Task: estimate the r2SCAN+rVV10 result for antipolar orthorhombic (Pbca) HfO2 with Al on 6.25% of the cation sites and compensating vacancies on 1.56% of the O sites, with the dopants filling adjacent cation planes in turn, normal to the polar phase's b axis (σ = 0, Hf30Al2O63 supercell).
Answer: mean net Bader charge of Al 2.59 e, mean net Bader charge of Hf 2.73 e and mean net Bader charge of O -1.38 e

Q: What does r2SCAN+rVV10 give for sphalerite-type AlN with Zn and V occupying 4.17% and 2.08% of the cation sublattice, respectively (relaxed lattice parameters and positions (zero stress), one Al45Zn2VN48 SQS, no configurational averaging)?
A: The mean net Bader charge of Al is 2.49 e, the mean net Bader charge of V is 2.00 e, the mean net Bader charge of Zn is 1.07 e and the mean net Bader charge of N is -2.42 e.

Q: What does r2SCAN+rVV10 give for wz-AlN:Ga,Y with 12.5% Ga and 12.5% Y as percentages of all cation sites (relaxed lattice parameters and positions (zero stress), one Al36Ga6Y6N48 SQS, no configurational averaging)?
A: The mean net Bader charge of Al is 2.49 e, the mean net Bader charge of Y is 1.96 e, the mean net Bader charge of Ga is 1.63 e and the mean net Bader charge of N is -2.32 e.

Task: estimate the r2SCAN+rVV10 result for ZB Al0.67Sc0.33N containing 16.7% yttrium (cation basis) (relaxed lattice parameters and positions (zero stress), one Al24Sc16Y8N48 SQS, no configurational averaging).
Answer: mean net Bader charge of Al 2.47 e, mean net Bader charge of Sc 1.86 e, mean net Bader charge of Y 1.94 e and mean net Bader charge of N -2.18 e

Q: What does r2SCAN+rVV10 give for Al/Ta co-doped tetragonal ZrO2 (P42/nmc) with 6.25% Al and 6.25% Ta on the cation sites (ε_xx = ε_yy = +2% referred to the polar phase's (001) plane, this phase's own lowest-energy orientation, one SQS realization, Zr28Al2Ta2O64) (remark: the tetragonal cell is distorted, and is tetragonal only on average)?
A: The mean net Bader charge of Al is 2.59 e, the mean net Bader charge of Zr is 2.69 e, the mean net Bader charge of Ta is 3.03 e and the mean net Bader charge of O is -1.35 e.

Task: estimate the r2SCAN+rVV10 result for Al/Ta co-doped tetragonal HfO2 (P42/nmc) with 12.5% Al and 12.5% Ta on the cation sites (relaxed lattice parameters and positions (zero stress), one Hf24Al4Ta4O64 SQS, no configurational averaging) (remark: the tetragonal cell is distorted, and is tetragonal only on average).
Answer: mean net Bader charge of Al 2.59 e, mean net Bader charge of Hf 2.73 e, mean net Bader charge of Ta 3.04 e and mean net Bader charge of O -1.37 e

Task: estimate the r2SCAN+rVV10 result for sphalerite-type AlN with Zn and W occupying 25% and 8.33% of the cation sublattice, respectively (relaxed lattice parameters and positions (zero stress), one Al32Zn12W4N48 SQS, no configurational averaging).
Answer: mean net Bader charge of Al 2.49 e, mean net Bader charge of Zn 1.09 e, mean net Bader charge of W 2.49 e and mean net Bader charge of N -2.14 e

Q: What does r2SCAN+rVV10 give for Al,Si-codoped t-HfO2 (P42/nmc) with 6.25% Al and 3.12% Si on the cation sublattice and 1.56% of O sites vacant for charge compensation (relaxed lattice parameters and positions (zero stress), one Hf29Al2SiO63 SQS, no configurational averaging) (remark: the tetragonal cell is distorted, and is tetragonal only on average)?
A: The mean net Bader charge of Al is 2.59 e, the mean net Bader charge of Hf is 2.73 e, the mean net Bader charge of Si is 3.31 e and the mean net Bader charge of O is -1.39 e.